Calculated properties

Compound  Space group  Case  Theory  Estimated 5d level depth (EC − E_5d) of divalent europium [eV]
SrHI  P4/nmm, No. 129  -  r²SCAN+U, at the ground state's structure  0.89
RbKSiF6  F-43m  site: Rb  r²SCAN+U ΔSCF estimate  0.62
Ba2Ca(BO3)2  C2/m  -  r²SCAN+U ΔSCF estimate  0.78